DFT results

With TASK, we obtain for Si on Ga's site with added H near the interface of Al2O3 on cation-terminated In0.5Ga0.5As(001) (3.7 Å into the In0.5Ga0.5As from interface 1, the upper cation-terminated (001) face of In0.5Ga0.5As against Al2O3) (remark: one site in one model; shallow levels aren't counted; the passivant doesn't stay bonded at the defect; includes a wider rearrangement of the stack) a stable charge with the Fermi level at the VBM of In0.5Ga0.5As of 2 e and a stable charge with the Fermi level at the CBM of In0.5Ga0.5As of 0.00 e.